First-principles data

| Formula | Space group | Case | Theory | Remark | Isotropic ²⁵Mg hyperfine coupling a [MHz] | Axial ²⁵Mg hyperfine coupling b (A∥ = a + 2b) [MHz] |
|---|---|---|---|---|---|---|
| MgO | Fm-3m | Re on Mg's site, charge +1, spin 1, about D4h symmetry, nucleus: Mg with 6 O at 2.06 to 2.15 Å, 3.02 Å from the atom with the most spin, mean of 8 alike | PBEsol on HSE06 geometries | the isotropic part lacks core polarization | -0.85 | -0.16 |
| wurtzite gallium mononitride | - | Ca–Mg complex (Ca_Ga–Mg_Ga), charge 0, spin 1, about C1 symmetry, nucleus: Mg with 4 N at 2.00 to 2.09 Å, part of the defect, 2.09 Å from the atom with the most spin | PBEsol on HSE06 geometries | the isotropic part lacks core polarization | 1.67 | -0.13 |
| monoclinic hafnium(IV) oxide | P2_1/c, monoclinic | Mg–S complex (Mg_Hf–S_O), charge +1, spin 1/2, on the O site with 3 Hf at a mean 2.08 Å, about C1 symmetry, nucleus: Mg with 6 O at 2.00 to 2.47 Å and 1 S at 2.43 Å, part of the defect, 2.43 Å from the atom with the most spin | r2SCAN on HSE06 geometries | this charge is never the stable one; the isotropic part lacks core polarization | 1.33 | -0.15 |
| theta-aluminum(III) oxide | - | Mg-for-Al substitution, charge 0, spin 1/2, on the Al site with 6 O at a mean 1.93 Å, about C1 symmetry, nucleus: Mg with 6 O at 1.96 to 2.12 Å, part of the defect, 2.12 Å from the atom with the most spin | r2SCAN on HSE06 geometries | HSE06, which gave the structure, may spread the hole too far; the isotropic part lacks core polarization | 1.69 | -0.14 |
| cubic carbon (C) | Fd-3m, cubic | Mg–O complex (Mg_C–O_C), charge +2, spin 1, about C3v symmetry, nucleus: Mg with 1 O at 1.77 Å and 11 C at 1.87 to 2.57 Å, part of the defect, 1.87 Å from the atom with the most spin | r2SCAN on HSE06 geometries | the isotropic part lacks core polarization | 10.5 | 3.14 |